Simulation summary

At the r2SCAN+D3(BJ) level, HgGa₂Se₄ (space group P4̄2m) shows a formation energy from the elements of -0.58 eV per atom.